Simulation summary

Mo4C (#141) by HSE => computed E_gap 0.00 eV
double perovskite Ba2ZnWO6 by BLYP => computed E_gap 2.83 eV